Crystal  Space group  Case  Theory  Result
CaZnPN  P4/nmm  at the lattice parameters of CaNiPN  r²SCAN  density of states within about 0.2 eV of the Fermi level 0.139 states/eV per atom
NbAu  Cmme  -  PBEsol  density of states within about 0.2 eV of the Fermi level 0.623 states/eV per atom; mean Fermi velocity 5.294 10⁵ m/s; shear modulus (Hill average) 36.10 GPa; Young's modulus (Hill average) 101.7 GPa; Poisson's ratio (Hill average) 0.408; longitudinal speed of sound in a polycrystal 4.076 km/s